{"formula": "AlGaInN₃", "sg": "Imm2", "case": "biaxial ε_∥ = +1.2%, (001) plane", "xc": "PBEsol", "cell volume per atom [Å3/atom]": 12}
{"formula": "ordered Ga₀.₄Al₀.₆As₀.₆Sb₀.₄", "sg": "R3m", "xc": "MACE-MPA-0 (machine-learned potential)", "E_form [eV atom⁻¹]": -0.3}
{"formula": "FeNiO₄Y", "sg": "P1̄", "xc": "PBE+U", "E_form [eV atom⁻¹]": -2.4}
{"formula": "ordered Mg₀.₅Cd₀.₅S", "sg": "P3m1", "case": "uniaxially strained by -3% along [112̄0], zero transverse strain", "xc": "PBEsol", "E_strain [meV atom⁻¹]": 6.201, "σ (uniaxial, tension positive) [GPa]": -2.635}
{"formula": "A15 V3Si", "sg": "Pm-3n", "case": "at 4 GPa", "xc": "LAK", "mean density of states in a window of roughly ±0.2 eV centred on E_F [states/eV per atom]": 1.384}
{"formula": "Co₂FeNi", "sg": "P6̄m2", "xc": "PBEsol", "cell length a [Å]": 2.452, "unit-cell parameter c [Å]": 8.085, "ρ [g/cc]": 9.168, "mean nearest-neighbour distance [Å]": 2.448}
{"formula": "C₂HfSi", "sg": "P3m1", "case": "in the unit cell of TiSiC₂", "xc": "PBEsol", "mean nearest-neighbour distance [Å]": 1.901, "average Hf-site bond length (4 nearest neighbors) [Å]": 2.051}
{"formula": "ordered Hf₀.₅Zr₀.₅WMo", "sg": "Imm2", "xc": "r2SCAN", "cell volume per atom [Å3/atom]": 18}